Ge(100)-(2×1) with 0.5 ML SH and 0.5 ML H, one of each per dimer, every SH on the same side of the dimer row, reaction S-H* + HfCl4 → S-HfCl3* + HCl (first ligand exchange), 1.28 nm² cell by ωB97M-V//r2SCAN+rVV10 (remark: not checked against measurements) -> adsorption energy before reaction (negative if bound) -1.02 eV, reaction energy (from the separated reactants to the separated products) 0.10 eV, reaction energy (from the separated reactants to the separated products, at the best site found) -0.05 eV, reaction energy (from the separated reactants to the adsorbed products, before desorption) -0.17 eV, desorption energy of the gaseous product 0.27 eV
a-HfO₂ (6.7 OH/nm²), HfCl4 adsorbed on a full inhibitor layer of trimethoxy(propyl)silane (bound by Si(nPr)(OMe)3 + H* → SiC5H13O2* + CH4O; 2.5 per nm²), 1.19 nm² cell by r2SCAN+rVV10 (remark: not checked against measurements; includes a rearrangement of the surface; it binds more strongly between the inhibitors; one patch of a glass that a learned potential made) -> molecular adsorption energy (negative if bound) -1.09 eV
polar orthorhombic ZrO₂ (space group Pca2_1) with 6.25% of the cations replaced by Lu and 6.25% by Nb, stress-free, one quasi-random Zr28Lu2Nb2O64 cell, uniform polarization reversal with oxygen crossing the cation planes, through Pbcm by PBEsol (remark: not checked against measurements) -> switching barrier 129.9 meV per formula unit, energy of the reversed state relative to the start, with the dopants left in place 0.3 meV per formula unit, spontaneous polarization (half the charge switched along c) 66.2 μC/cm²
gas-phase dissociative ionization e⁻ + AgCl(CNMe) → Ag(CNMe) + Cl⁺ + 2 e⁻, CNMe: methyl isocyanide by ωB97M-V//ωB97X-D3(BJ) (remark: not checked against measurements) -> thermochemical threshold energy at 0 K 17.60 eV
a-In–Ga–Zn–O with cation ratio In:Ga:Zn = 2:3:1, O atom (bonded to 3 In and 1 Zn; 2.97 Å from the defect) at an O vacancy holding two H (charge +2; as one H on metal and a hydroxyl; the missing O was bonded to 1 In and 2 Ga; nearest metals Ga at 2.0 Å, In at 2.0 Å, Ga at 2.5 Å, Zn at 3.5 Å and Ga at 3.5 Å) by LAK on r2SCAN geometries (remark: such values missed their lab check; a learned potential made the glass) -> quadrupole coupling C_Q of ¹⁷O 1.23 MHz
HfZrO4 (Pc), interstitial H next to interstitial O, polar orthorhombic phase, Hf and Zr in alternate (001) planes, charge +1, at a 3-fold site of O, C1 symmetry, atom: the defect's O, with 1 O, 2 Zr and 1 Hf as neighbours by r2SCAN -> single-atom (Einstein) wavenumber (stiffest axis, with all other atoms held) 723 cm-1, single-atom (Einstein) wavenumber (middle axis, with all other atoms held) 533 cm-1, single-atom (Einstein) wavenumber (softest axis, with all other atoms held) 277 cm-1
interstitial N in the Pt(111) subsurface, 2.1 N atoms/nm², most stable site 2.15 to 4.3 Å deep by rev-vdW-DF2 -> largest displacement of a host atom 0.27 Å, strain energy of the host lattice 1.09 eV
a-Si₃N₄ surface bearing 4.3 NH₂ groups and 4.3 NH groups per nm², reaction aniline → NHPh* + H* (by N-H scission, opening one of the surface's Si-N bonds), 1.16 nm² cell by optB88-vdW//r2SCAN+rVV10 (remark: not checked against measurements; its edge-sharing tetrahedra may be unusually reactive; one patch of a glass that a learned potential made; the slab has a lower form) -> reaction energy (from the separated reactants to the adsorbed products) -0.80 eV
ferrite (iron), Be on a lattice site by RPBE -> local moment on the solute -0.1 μB, change in the total moment from the defect -1.0 μB
surface reaction CH₃C_ads → CH₂C_ads + H_ads on tetragonal MoSi₂(110) terminated by both Mo and Si atoms by harmonic transition-state theory on rev-vdW-DF2 (remark: this method missed its lab check on barriers) -> log10 of the forward rate constant in s⁻¹ (200 °C) 7.4, log10 of the forward rate constant in s⁻¹ (300 °C) 8.2, log10 of the forward rate constant in s⁻¹ (400 °C) 8.7, log10 of the backward rate constant in s⁻¹ (300 °C, per site at unit coverages) 10.5
cubic indium arsenide (F-43m), Pt in an interstitial position by HSE06 (remark: a lower state may be missing; this method missed its lab check on levels) -> zero phonon line (hole capture at charge 0) 0.26 eV, relaxation energy (hole capture at charge 0) 0.17 eV, mean phonon energy (hole capture at charge 0) 17 meV, lower bound on the Huang Rhys factor (hole capture at charge 0) 9.8, classical barrier to nonradiative capture (hole capture at charge 0) 0.01 eV
Si:Al (Fd-3m, [Al] = 7.7×10²⁰ cm⁻³, 1.56% of Si sites), periodic array of neutral dopants, at the undoped r2SCAN lattice, no spin-orbit coupling by HSE06 on r2SCAN geometries (remark: this method missed its lab check) -> calculated change in the band gap on doping (between the host-like band edges) -0.096 eV
bare (0001) face of ruthenium, reaction SiMe2(C2H4CF3)(NMe2) → SiMe2(C2H4CF3)* + NMe2* (SiMe2(C2H4CF3)(NMe2) = (dimethylamino)dimethyl(3,3,3-trifluoropropyl)silane), 1.01 nm² cell, gas at 10 Pa by transition-state theory on optB88-vdW//r2SCAN+rVV10 (remark: r2SCAN+rVV10 missed its lab check on sticking probabilities; crowded by its periodic images; the product can fall back, so it assumes a further step that takes 1 s; with estimated vibrations) -> log10 of the net rate per site in s⁻¹, ignoring competing reactions (150 °C) -1.1, log10 of the net rate per site in s⁻¹, ignoring competing reactions (250 °C) -1.3, log10 of the net rate per site in s⁻¹, ignoring competing reactions (350 °C) -2.0, log10 of the net rate per site in s⁻¹, ignoring competing reactions (450 °C) -3.9
Pb₂ZrTiO₆ (PZT 50/50) (R3m), Ru substitutional on Pb, on the 3a site with 9 O neighbours at a mean 2.77 Å by r2SCAN (remark: this charge state isn't settled) -> distance from the Ru atom to its nearest neighbour, O (charge +5) 1.64 Å, displacement of the Ru atom from the lattice site (charge +5) 1.02 Å, distance from the Ru atom to its nearest neighbour, O (charge +4) 1.63 Å, displacement of the Ru atom from the lattice site (charge +4) 0.96 Å, distance from the Ru atom to its nearest neighbour, O (charge +2) 1.91 Å, displacement of the Ru atom from the lattice site (charge +2) 0.86 Å
a-TiO₂ (4.1 OH/nm²), reaction Hf(NMe2)4 → Hf(NMe2)3* + NMe2* (Hf(NMe2)4 = tetrakis(dimethylamido)hafnium), 1.46 nm² cell by r2SCAN+rVV10 (remark: not checked against measurements; one patch of a glass that a learned potential made) -> reaction energy (from the separated reactants to the adsorbed products) -1.56 eV
LiLaSn2 (Cmcm), r2SCAN structure, axes c < a < b by PBEsol -> ballistic conductance per area (across the (111) plane) 0.264 ×10¹⁵ S/m²
B-tantala (C2/c), B in an interstitial position by r2SCAN -> Bader charge of the B atom (defect charge +3) 2.44 e
melt-quenched amorphous InGaZnO₄ (quench rate 3 K/ps), O atom (bonded to 1 Ga and 3 Zn; 3.77 Å from the defect) at interstitial H (charge -1; as a hydroxyl; nearest metals Zn at 2.3 Å, Zn at 2.5 Å, In at 2.6 Å, In at 2.6 Å and Ga at 3.0 Å) by LAK on r2SCAN geometries (remark: such values missed their lab check; a learned potential made the glass; it may ionize in a larger cell; metals trap two of the electrons, and in HSE06 such forms are almost never as stable as charge +1) -> quadrupole coupling C_Q of ¹⁷O 2.76 MHz
CoSi2 (Fm-3m), Hf on Si's site by RPBE + defect scattering theory (remark: not checked against measurements) -> residual resistivity in the dilute limit 12.5 μΩ cm per at.%
gas-phase reaction e + AuH → Au⁺ + H + 2e by CCSD(T)//ωB97X-D3(BJ) (remark: not checked against measurements) -> thermochemical threshold energy at 0 K 12.26 eV
I⁺ fragment ion production via e⁻ + CoOI₂ → CoOI + I⁺ + 2e⁻ in the gas phase by r2SCAN-D4//ωB97X-D3(BJ) (remark: not checked against measurements; includes a large, rough spin-orbit shift; a ground state's spin is unsure; an electronic state is unsure) -> thermochemical threshold energy at 0 K 11.27 eV
a-In–Ga–Zn–O with cation ratio In:Ga:Zn = 10:1:1, O atom (bonded to 3 In; 3.68 Å from the defect) at an O vacancy (charge 0; the missing O was bonded to 3 In; nearest metals In at 2.0 Å, In at 2.1 Å, In at 2.3 Å, In at 2.9 Å and Zn at 3.2 Å) by LAK on r2SCAN geometries (remark: such values missed their lab check; a learned potential made the glass; it may ionize in a larger cell) -> quadrupole coupling C_Q of ¹⁷O 3.49 MHz
amorphous indium gallium oxide with an atomic In:Ga ratio of 2:1, In atom (neighbours O at 2.02, 2.07, 2.09, 2.13 and 2.21 Å; nearest metal In at 3.08 Å; 5.3 Å from the defect) at an O vacancy (charge +1; the missing O was bonded to 2 In and 2 Ga; nearest metals Ga at 1.8 Å, Ga at 1.9 Å, In at 2.6 Å, In at 2.9 Å and Ga at 3.4 Å) by LAK on r2SCAN geometries (remark: not checked against measurements; a learned potential made the glass; the isotropic part lacks core polarization; this form is never the stable one in HSE06) -> isotropic ¹¹⁵In hyperfine coupling 55.0 MHz, principal ¹¹⁵In hyperfine value (smallest in size) 51.1 MHz, principal ¹¹⁵In hyperfine value (middle in size) 51.5 MHz, principal ¹¹⁵In hyperfine value (largest in size) 62.4 MHz
extra Mg atom in hydrogenated amorphous silicon carbide (SiC:H) with 42% H, charge 0, mean over cells by r2SCAN+rVV10 on r2SCAN geometries (remark: not checked against measurements; the glass is a bond-switching model) -> barrier to migrate 10 Å from its lowest site 2.43 eV